Computed values

| compound | system | method | remark | result |
|---|---|---|---|---|
| bare W(110) | reaction Hf(NEtMe)4 → Hf(NEtMe)3* + NEtMe* (Hf(NEtMe)4 = tetrakis(ethylmethylamido)hafnium), 1.13 nm² cell, gas at 10 Pa | transition-state theory on rev-vdW-DF2//r2SCAN+rVV10 | this method missed its lab check on sticking probabilities; crowded by its periodic images; the product can fall back, so it assumes a further step that takes 1 s; with estimated vibrations | log10 of the site-normalized net reaction rate in s⁻¹ at 150 °C, with competing channels neglected 2.3; log10 of the site-normalized net reaction rate in s⁻¹ at 250 °C, with competing channels neglected 1.8; log10 of the site-normalized net reaction rate in s⁻¹ at 350 °C, with competing channels neglected 1.5; log10 of the site-normalized net reaction rate in s⁻¹ at 450 °C, with competing channels neglected 1.2 |
| amorphous Si3N4 with 4.3×10¹⁴ cm⁻² NH2 and 4.3×10¹⁴ cm⁻² NH | reaction N-[C2H6ClSi]* + MoCl5 → N-MoCl4* + [C2H6ClSi]Cl at a full inhibitor layer of dichlorodimethylsilane (bound by SiMe2Cl2 + H* → SiC2H6Cl* + HCl; 2.6 per nm²), surface cell area 1.16 nm², p = 10 Pa | transition-state theory on rev-vdW-DF2//r2SCAN+rVV10 | not checked against measurements; from a constrained structure, not a true saddle; its edge-sharing tetrahedra may be unusually reactive; its electronic state is in doubt; one patch of a glass that a learned potential made; the final products' energy is unknown; the slab has a lower form; with estimated vibrations | log10 of the site-normalized net reaction rate in s⁻¹ at 250 °C, with competing channels neglected -31.9; log10 of the site-normalized net reaction rate in s⁻¹ at 400 °C, with competing channels neglected -25.2; log10 of the site-normalized net reaction rate in s⁻¹ at 550 °C, with competing channels neglected -21.0 |
| bare Ru(0001) | reaction Ru(EtCp)2 → C14H17Ru* + H* (by C-H scission; Ru(EtCp)2 = bis(ethylcyclopentadienyl)ruthenium) at a full inhibitor layer of hexanethiol (bound by HexSH → C6H13S* + ½ H2; 5.7 per nm²), less one molecule per cell,, 1.57 nm² cell, gas at 10 Pa | transition-state theory on optB88-vdW//r2SCAN+rVV10 | not checked against measurements; assumes that the H is carried off; with estimated vibrations | log10 of the site-normalized net reaction rate in s⁻¹ at 150 °C, with competing channels neglected -11.3; log10 of the site-normalized net reaction rate in s⁻¹ at 250 °C, with competing channels neglected -9.5; log10 of the site-normalized net reaction rate in s⁻¹ at 350 °C, with competing channels neglected -8.2 |
| amorphous HfO2 surface bearing 6.7 OH groups per nm² | reaction O-H* + Hf(MeCp)2Me2 → O-Hf(MeCp)2Me* + CH4 (Hf(MeCp)2Me2 = dimethylbis(methylcyclopentadienyl)hafnium) at a full inhibitor layer of (dimethylamino)trimethylsilane (bound by SiMe3(NMe2) + H* → SiC3H9* + C2H7N; 2.5 per nm²), less one molecule per cell,, surface cell area 1.19 nm², p = 10 Pa | transition-state theory on optB88-vdW//r2SCAN+rVV10 | not checked against measurements; one patch of a glass that a learned potential made; other bonds change too; with estimated vibrations | log10 of the site-normalized net reaction rate in s⁻¹ at 150 °C, with competing channels neglected -5.2; log10 of the site-normalized net reaction rate in s⁻¹ at 250 °C, with competing channels neglected -4.5; log10 of the site-normalized net reaction rate in s⁻¹ at 350 °C, with competing channels neglected -4.2 |
| amorphous SiO2 surface bearing 4.1 OH groups per nm² | reaction O-H* + WCl5 → O-WCl4* + HCl at a full inhibitor layer of (dimethylamino)trimethylsilane (bound by SiMe3(NMe2) + H* → SiC3H9* + C2H7N; 2.8 per nm²), less one molecule per cell,, surface cell area 1.45 nm², p = 10 Pa | transition-state theory on HSE06-D3(BJ)//r2SCAN+rVV10 | not checked against measurements; from a constrained structure, not a true saddle; one patch of a glass that a learned potential made; the slab has a lower form; with estimated vibrations | log10 of the site-normalized net reaction rate in s⁻¹ at 250 °C, with competing channels neglected 1.4; log10 of the site-normalized net reaction rate in s⁻¹ at 400 °C, with competing channels neglected 1.0; log10 of the site-normalized net reaction rate in s⁻¹ at 550 °C, with competing channels neglected 0.8 |
| amorphous Al2O3 surface bearing 7.2 OH groups per nm² | reaction C3H9OSi* + H2 → C3H10OSi + H* at a full inhibitor layer of chlorotrimethylsilane (bound by SiMe3Cl + H* → SiC3H9* + HCl; 2.7 per nm²), surface cell area 1.11 nm², p = 10 Pa | transition-state theory on r2SCAN+rVV10 | this method missed its lab check on layers' densities and losses; one patch of a glass that a learned potential made; other bonds change too; the slab has a lower form | log10 of the site-normalized net reaction rate in s⁻¹ at 150 °C, with competing channels neglected -19.6; log10 of the site-normalized net reaction rate in s⁻¹ at 250 °C, with competing channels neglected -14.4; log10 of the site-normalized net reaction rate in s⁻¹ at 350 °C, with competing channels neglected -11.3; log10 of the site-normalized net reaction rate in s⁻¹ at 450 °C, with competing channels neglected -9.3 |
| amorphous Ta2O5 with 4.7 OH per nm² | reaction Ru(tmm)(CO)3 → Ru(tmm)(CO)2* + CO (Ru(tmm)(CO)3 = tricarbonyl(trimethylenemethane)ruthenium) at a full inhibitor layer of (dimethylamino)trimethylsilane (bound by SiMe3(NMe2) + H* → SiC3H9* + C2H7N; 3.9 per nm²), less one molecule per cell,, 1.27 nm² cell, gas at 10 Pa | transition-state theory on optB88-vdW//r2SCAN+rVV10 | not checked against measurements; one patch of a glass that a learned potential made; the slab has a lower form; with estimated vibrations | log10 of the site-normalized net reaction rate in s⁻¹ at 150 °C, with competing channels neglected -17.5; log10 of the site-normalized net reaction rate in s⁻¹ at 250 °C, with competing channels neglected -14.4; log10 of the site-normalized net reaction rate in s⁻¹ at 350 °C, with competing channels neglected -12.2 |
| amorphous WO3 with 4.1 OH per nm² (a model of tungsten's native oxide) | reaction O-H* + MoO2Cl2 → O-MoO2Cl* + HCl at a full inhibitor layer of acetic acid (bound by AcOH + OH* → C2H3O2* + H2O; 3.4 per nm²), less one molecule per cell,, 1.46 nm² cell, gas at 10 Pa | transition-state theory on ωB97M-V//r2SCAN+rVV10 | not checked against measurements; a structure isn't fully relaxed; one patch of a glass that a learned potential made; with estimated vibrations | log10 of the site-normalized net reaction rate in s⁻¹ at 250 °C, with competing channels neglected -1.0; log10 of the site-normalized net reaction rate in s⁻¹ at 400 °C, with competing channels neglected -0.9; log10 of the site-normalized net reaction rate in s⁻¹ at 550 °C, with competing channels neglected -0.8 |